Simulation summary

r²SCAN gives cubic Dy3Rh4Ge13 (Pm-3n) (remark: 4f moments left out) a magnetization M of 0.00 μ_B/atom.

r2SCAN+rVV10 gives triclinic Mg22SnTe24 (P1) a mass density of 3.90 g/cm^3, an energy above the lowest-energy combination of other phases of 27 meV atom⁻¹ and a cohesive energy (E_coh) of 3.15 eV per atom.